According to TASK, oxygen-vacancy–hydrogen complex near the interface of an amorphous Al$_{2}$O$_{3}$ film on amorphous SiO$_{2}$ (distance from interface 2 into the amorphous Al$_{2}$O$_{3}$: 0.5 Å) (remark: one site in one model; shallow levels aren't counted; the passivant doesn't stay bonded at the defect; includes a wider rearrangement of the stack; probably a metastable form; its depth differs with its charge) has a stable charge with the Fermi level at the VBM of amorphous Al2O3 of 3 e and a stable charge with the Fermi level at the CBM of amorphous Al2O3 of -1 e.